* the reaction Ti(CH3CH(CH3)O)4* → Ti(CH3CH(CH3)O)3* + CH3CH(CH3)O* on Si-terminated C54-TiSi2(111) precovered with 4.4 I per nm², 1.82 nm² cell: optB88-vdW//rev-vdW-DF2 (remark: the same calculation in rev-vdW-DF2 missed its lab check on clean surfaces' barriers; the surface itself rearranges; the layer rearranges into a higher form than its reference, and a lower one may exist; any barrier to entering the layer is left out; only an estimate, as no saddle converged) E_TS relative to the gas-phase reactant -0.38 eV
* the reaction Mo((CH3)3CN)2Cl2* → Mo(CH3C(CH2)(CH3)N)((CH3)3CN)Cl2* + H* on Mo(110) precovered with 3.4 C2H5 per nm², 1.75 nm² cell: r²SCAN+rVV10//rev-vdW-DF2 (remark: the same calculation in rev-vdW-DF2 missed its lab check on clean surfaces' barriers) E_TS relative to the gas-phase reactant -3.98 eV, ΔΔE_TS (covered − clean, each vs. gas phase) 1.41 eV
* the reaction N2H4* → NH2NH* + H* on Ru(0001) precovered with 2.0 CH2CHCHCH2 per nm², 1.02 nm² cell: rev-vdW-DF2 (remark: this method missed its lab check on clean surfaces' barriers; any barrier to entering the layer is left out) E_TS relative to the gas-phase reactant -0.41 eV
* elementary step Si2H6* → SiH3SiH2* + H* on NiSi(111) (Ni/Si termination) precovered with 1.9 ethylcyclopentadienyl (EtCp) per nm², slab area 1.54 × 10⁻¹⁴ cm² per cell: RPBE//rev-vdW-DF2 (remark: any barrier to entering the layer is left out) E_TS relative to the gas-phase reactant 0.56 eV
* the reaction Rh(MeCp)(chd)* → Rh(cyclo[C(CH2)CHCHCHCH])(chd)* + H* on Rh(111) precovered with 7.6 CO per nm², 1.57 nm² cell, chd: 1,3-cyclohexadiene: r²SCAN+rVV10//rev-vdW-DF2 (remark: the same calculation in rev-vdW-DF2 missed its lab check on clean surfaces' barriers; any barrier to entering the layer is left out; the slab's lower magnetic state isn't used) E_TS relative to the gas-phase reactant -2.33 eV
* the reaction CH3CH2I* → C2H5* + I* on Ir(111) precovered with 2.9 CH2CHCH2 per nm², 1.03 nm² cell: optB88-vdW//rev-vdW-DF2 (remark: the same calculation in rev-vdW-DF2 missed its lab check on clean surfaces' barriers; the program warned about an electronic state; the layer rearranges into a higher form than its reference, and a lower one may exist; any barrier to entering the layer is left out) E_TS relative to the gas-phase reactant -0.19 eV
* the reaction MoF6* → MoF5* + F* on Si-terminated tetragonal MoSi2(112) precovered with 19.4 Mo per nm², 1.24 nm² cell: optB88-vdW//rev-vdW-DF2 (remark: the same calculation in rev-vdW-DF2 missed its lab check on clean surfaces' barriers; further bonds break past the saddle) E_TS relative to the gas-phase reactant -5.56 eV
* CoCl2* → CoCl* + Cl* over Si-terminated CoSi2(111) in the presence of 5.4 CH3 per nm², slab area 1.12 × 10⁻¹⁴ cm² per cell: RPBE//rev-vdW-DF2 (remark: the saddle has no imaginary mode on a rigid slab; the surface itself rearranges) E_TS relative to the gas-phase reactant -1.91 eV, ΔΔE_TS (covered − clean, each vs. gas phase) 0.15 eV